* Nb3Te4 in P6_3/m, Na atom occupying a Nb lattice site (NaNb), 1 in 18: TM density of states within about 0.4 eV of the Fermi level 0.437 states/eV per atom
* TaSnSSe3 in P3m1, neutral Sn-on-S antisite (SnS), 24-atom cell: MVS density of states within about 0.4 eV of the Fermi level 0.322 states/eV per atom